Crystal	Symmetry	Theory	Magnetic moment [μB per atom]
BaCaCrF7	P21/c	r2SCAN+U	0.3
CsAgNiF$_{5}$	Imma	r2SCAN+U	0.1
RbTc3Br10	C2/m	r2SCAN+rVV10	0.0
Ru$_{4}$Zn$_{2}$SnGe	P4/mmm	r2SCAN	0.1
Ti$_{5}$Cu$_{2}$Ga$_{5}$	C2/m	r2SCAN	0.0
CaMn2As2	P-3m1	r2SCAN	0.0
Rb$_{2}$SrPu$_{2}$O$_{7}$	I4/mmm	r2SCAN	0.0
U$_{2}$PtSb$_{4}$	P$\bar{4}$m2	r2SCAN+rVV10	0.0